the aqueous cleavage of the Si-O bond of SiF3-OSi(OH)3 (a cluster model of SiO2) by water, no further explicit waters, etchant at 1 mol/L, associative path by r2SCAN-D4/SMD//B3LYP-D4 (remark: this method missed its lab check; the change with temperature is unreliable) → base-10 logarithm of the per-bond Eyring rate (s⁻¹) in neat water at 80 °C -3.9, base-10 logarithm of the per-bond Eyring rate (s⁻¹) in neat water at 160 °C -1.7
N diffusion along the coincidence interface of Ru(0001) with O-terminated α-quartz SiO2(0001), periodic interface cell with 13:4 surface cells, 13.9° between the lattices, SiO2 strain -0.9% × -0.9% by r2SCAN meta-GGA (remark: this method missed its lab check; an idealized interface; some host atoms leave their sites in the lowest form) → interstitial N migration energy along [2-1-10] 2.09 eV, interstitial N migration energy along [01-10] 2.09 eV